DFT results

| Compound | Case | Method | Remark | Initial-state ΔBE(Ga 1s) vs. the Ga mean in the defect-free film [eV] | Initial-state gallium 1s core-electron binding energy minus that of the same atom without the defect [eV] |
|---|---|---|---|---|---|
| amorphous Ga-Zn oxide (Ga:Zn = 1:1) | Ga atom (bonded to 4 O; 3.46 Å from the defect) at an O vacancy with one H 2.4 Å away (charge -1; as H on metal; the missing O was bonded to 1 Ga and 2 Zn; the metals nearest to the vacant site are Ga at 1.4 Å, Zn at 1.6 Å, Zn at 1.7 Å, Ga at 3.3 Å and Ga at 3.4 Å) | r²SCAN | not checked against measurements; a learned potential made the glass; metals trap two of the electrons; without the cell's charged background, about 0.2 eV higher per unit of positive charge; with the core hole its sign may differ | -0.29 | -0.32 |
| In-Ga-Zn oxide (amorphous, 1:3:2 metal atomic ratio) | Ga atom (bonded to 4 O; 2.53 Å from the defect) at an O vacancy (charge +2; the missing O was bonded to 1 In and 2 Ga; nearest metals Ga at 2.4 Å, In at 2.5 Å, Ga at 2.5 Å, Zn at 2.9 Å and Zn at 3.3 Å) | r²SCAN | not checked against measurements; a learned potential made the glass; without the cell's charged background, about 0.2 eV higher per unit of positive charge; with the core hole its sign may differ | 0.35 | 0.21 |
| amorphous indium-gallium oxide (1:5 In:Ga) | Ga atom (bonded to 4 O; 3.91 Å from the defect) (the lower in shift of 2 such) at an O vacancy (charge +2; the missing O was bonded to 3 Ga; nearest metals Ga at 1.9 Å, Ga at 1.9 Å, Ga at 2.0 Å, Ga at 3.5 Å and Ga at 3.6 Å) | r²SCAN | not checked against measurements; a learned potential made the glass; without the cell's charged background, about 0.2 eV higher per unit of positive charge; with the core hole its sign may differ | 0.18 | -0.07 |
| am-Ga<sub>2</sub>O<sub>3</sub> | Ga atom (bonded to 4 O and 1 H; to 4 O without the defect; 1.89 Å from the defect) at interstitial H (charge -1; as H on metal; nearest metals Ga at 1.7 Å, Ga at 1.9 Å, Ga at 2.8 Å, Ga at 3.2 Å and Ga at 3.3 Å) | r²SCAN | not checked against measurements; a learned potential made the glass; usually not the lowest form at this charge; without the cell's charged background, about 0.2 eV higher per unit of positive charge; with the core hole its sign may differ | -0.19 | -0.58 |
| amorphous Ga-Zn oxide (Ga:Zn = 5:1) | Ga atom (with a share of the trapped electrons; neighbours O at 1.88, 1.90 and 1.97 Å; nearest metal Ga at 2.49 Å; 1.21 Å from the defect) at an O vacancy (charge 0; the missing O was bonded to 3 Ga; nearest metals Ga at 1.2 Å, Ga at 1.7 Å, Ga at 2.6 Å, Ga at 3.1 Å and Ga at 3.1 Å) | r²SCAN | not checked against measurements; a learned potential made the glass; includes a lasting rearrangement of the glass; with the core hole its sign may differ | 0.16 | 0.15 |
| amorphous indium-gallium oxide (1:2 In:Ga) | Ga atom (bonded to 5 O; 2.62 Å from the defect) at an O vacancy holding one H (charge -1; as H on metal; the missing O was bonded to 2 In and 1 Ga; nearest metals In at 1.9 Å, In at 1.9 Å, Ga at 1.9 Å, In at 3.3 Å and Ga at 3.5 Å) | r²SCAN | not checked against measurements; a learned potential made the glass; metals trap two of the electrons, and in HSE06 such forms are almost never as stable as charge +1; without the cell's charged background, about 0.2 eV higher per unit of positive charge; with the core hole its sign may differ | 0.30 | 0.07 |
| amorphous Ga-Zn oxide (Ga:Zn = 2:1) | Ga atom (bonded to 4 O and 1 H; to 4 O without the defect; 1.75 Å from the defect) at an O vacancy with one H 3.6 Å away (charge -1; as H on metal; the missing O was bonded to 2 Ga and 1 Zn; the metals nearest to the vacant site are Ga at 1.5 Å, Ga at 1.6 Å, Zn at 2.1 Å, Ga at 3.2 Å and Ga at 3.2 Å) | r²SCAN | not checked against measurements; a learned potential made the glass; metals trap two of the electrons; includes a lasting rearrangement of the glass; without the cell's charged background, about 0.2 eV higher per unit of positive charge; with the core hole its sign may differ | -0.06 | 0.26 |
| amorphous In-Ga-Zn oxide (In:Ga:Zn = 1:4:1) | Ga atom (bonded to 5 O; 3.53 Å from the defect) at interstitial H (charge +1; as a hydroxyl; nearest metals Ga at 2.4 Å, Zn at 2.5 Å, In at 2.6 Å, In at 2.8 Å and Zn at 3.4 Å) | r²SCAN | not checked against measurements; a learned potential made the glass; without the cell's charged background, about 0.2 eV higher per unit of positive charge; with the core hole its sign may differ | -0.02 | 0.15 |
| amorphous In-Ga-Zn oxide (In:Ga:Zn = 2:3:1) | Ga atom (bonded to 5 O; 3.98 Å from the defect) at an O vacancy with one H 2.9 Å away (charge -1; as H on metal; the missing O was bonded to 1 In and 2 Ga; the metals nearest to the vacant site are Ga at 1.4 Å, Ga at 1.6 Å, In at 2.2 Å, Ga at 2.8 Å and Ga at 3.5 Å) | r²SCAN | not checked against measurements; a learned potential made the glass; metals trap two of the electrons, and in HSE06 such forms are almost never as stable as charge +1; without the cell's charged background, about 0.2 eV higher per unit of positive charge; with the core hole its sign may differ | 0.12 | -0.19 |
| amorphous In-Ga oxide (In:Ga = 1:1) | Ga atom (bonded to 4 O; 3.51 Å from the defect) at an O vacancy holding two H (charge +2; as one H on metal and a hydroxyl; the missing O was bonded to 3 Ga; nearest metals Ga at 1.9 Å, Ga at 2.0 Å, Ga at 2.4 Å, In at 3.3 Å and Ga at 3.3 Å) | r²SCAN | not checked against measurements; a learned potential made the glass; without the cell's charged background, about 0.2 eV higher per unit of positive charge; with the core hole its sign may differ | 0.23 | -0.09 |
| am-InGaZnO<sub>4</sub> | Ga atom (bonded to 4 O; to 5 O without the defect; 2.36 Å from the defect) at an O vacancy (charge +2; the missing O was bonded to 2 In and 2 Ga; nearest metals In at 2.2 Å, Ga at 2.3 Å, Ga at 2.4 Å, In at 2.7 Å and Ga at 3.3 Å) | r²SCAN | not checked against measurements; a learned potential made the glass; without the cell's charged background, about 0.2 eV higher per unit of positive charge; with the core hole its sign may differ | 0.39 | 0.29 |
| amorphous indium-gallium oxide (2:1 In:Ga) | Ga atom (bonded to 4 O; 3.69 Å from the defect) at interstitial H (charge -1; as H on metal; nearest metals In at 1.9 Å, In at 2.0 Å, In at 2.3 Å, Ga at 3.2 Å and In at 3.3 Å) | r²SCAN | not checked against measurements; a learned potential made the glass; usually not the lowest form at this charge; without the cell's charged background, about 0.2 eV higher per unit of positive charge; with the core hole its sign may differ | -0.17 | -0.13 |